DFT results

Calculations on ordered Ge0.125Si0.875 (No. 215) with the study of doping limits (r²SCAN, against HSE06's band edges) yield an n-type dopability limit below the conduction-band minimum (CBM) of -1.375 eV and a p-type doping limit above the VBM of -1.45 eV.